Computed values

Crystal; Case; Functional; Remark; Isotropic ³³S hyperfine constant [MHz]; Anisotropic ³³S hyperfine parameter b (A∥ = a + 2b) [MHz]
diamond cubic silicon; S_{Si}, charge +1, spin 1/2, about Td symmetry, nucleus: S with 4 Si at 2.44 Å, part of the defect, 2.44 Å from the atom with the most spin; PBEsol on HSE06 geometries; the isotropic part lacks core polarization; 263; 0.00